Computed values

Formula, Case, Theory, Minimum Mg-Ru distance [Å], Q_Bader of solute Mg [e], Change in grain boundary normal expansion with respect to the clean boundary [Å]
Mg impurity at the hcp Ru (10-11)[1-210] symmetric tilt GB, "occupying Ru lattice sites, 1.52 solutes per nm²", DFT (r2SCAN), 2.65, 1.60, 0.03